Computed values

| Formula | Symmetry | Theory | Result |
|---|---|---|---|
| Cu2HgSiSe4 | I-42m | PET-OMAD-S (machine-learned potential) | C44 32.71 GPa; Poisson's ratio (Hill) 0.346; longitudinal acoustic velocity (polycrystalline average) 3.923 km s⁻¹; aggregate shear-wave velocity VS 1.903 km s⁻¹; Debye temperature derived from elastic moduli 227.2 K |
| Sc3Pt2Ga | P4/mmm | MACE-MPA-0 (machine-learned potential) | C44 55.93 GPa; Poisson's ratio (Hill) 0.332; longitudinal acoustic velocity (polycrystalline average) 4.253 km s⁻¹; aggregate shear-wave velocity VS 2.134 km s⁻¹; Debye temperature derived from elastic moduli 270.5 K |
| B2AsP | P-4m2 | PET-OMAD-S (machine-learned potential) | C44 139.2 GPa; Poisson's ratio (Hill) 0.179; hardness (Vickers, empirical estimate) 17.87 GPa; longitudinal acoustic velocity (polycrystalline average) 8.472 km s⁻¹; aggregate shear-wave velocity VS 5.299 km s⁻¹; Debye temperature derived from elastic moduli 747.6 K |
| MgCdZnO3 | P3m1 | MACE-MPA-0 (machine-learned potential) | C44 23.07 GPa; Poisson's ratio (Hill) 0.363; longitudinal acoustic velocity (polycrystalline average) 5.367 km s⁻¹; aggregate shear-wave velocity VS 2.488 km s⁻¹; Debye temperature derived from elastic moduli 348.0 K |
| Ga2Al3P2Bi3 | R3m | PET-MAD-S 1.6 (machine-learned potential) | C44 27.60 GPa; Poisson's ratio (Hill) 0.265; longitudinal acoustic velocity (polycrystalline average) 4.129 km s⁻¹; aggregate shear-wave velocity VS 2.334 km s⁻¹; Debye temperature derived from elastic moduli 257.6 K |
| Hf4ZnGeC2 | P-6m2 | PET-OMAD-S (machine-learned potential) | C44 75.81 GPa; Poisson's ratio (Hill) 0.256; longitudinal acoustic velocity (polycrystalline average) 4.584 km s⁻¹; aggregate shear-wave velocity VS 2.625 km s⁻¹; Debye temperature derived from elastic moduli 346.7 K |
| Ti4LiAg | P4/mmm | MACE-MPA-0 (machine-learned potential) | C44 34.19 GPa; Poisson's ratio (Hill) 0.339; longitudinal acoustic velocity (polycrystalline average) 4.600 km s⁻¹; aggregate shear-wave velocity VS 2.269 km s⁻¹; Debye temperature derived from elastic moduli 290.7 K |
| AcTlSe2 | R-3m | PET-OMat-S (machine-learned potential) | C44 18.40 GPa; Poisson's ratio (Hill) 0.277; longitudinal acoustic velocity (polycrystalline average) 2.826 km s⁻¹; aggregate shear-wave velocity VS 1.569 km s⁻¹; Debye temperature derived from elastic moduli 159.1 K |